Simulation summary

BeCd2SeTe2 (Imm2) by PBEsol => volume 27.5 Å³ per atom
orthorhombic Pb₄SSe₂Te (F222, No. 22) by PET-MAD-S 1.6 (machine-learned potential) => volume 30.4 Å³ per atom